Computed values

Crystal, Case, Functional, Energy of the S = 1 state relative to the S = 2 state [kJ/mol], Energy of the S = 0 state relative to the S = 2 state [kJ/mol]
gaseous Fe(C7H16N3)2(tmeda) (C7H16N3 has SMILES CC(C)[N-]N=NC(C)(C)C), "from the crystal with space group C2/c, 2 formula units per primitive cell", r2SCAN on an unrelaxed geometry taken from a crystal, 88, 97